Simulation summary

We ran GW (G0W0 from PBEsol) on rhombohedral GaScPAs in R3m and found that its computed VBM–CBM gap is 1.39 eV.